According to r2SCAN, trigonal CuAuLaCa (space group P3m1, trigonal) has a product of resistivity and electron mean free path in the ab plane of 15.52 10⁻¹⁶ Ω m² and a ρλ product along [001] of 17.42 10⁻¹⁶ Ω m².

According to PBEsol, HgZnSn2Bi4 (space group I-4) has a mean atomic volume of 36 Å3/atom.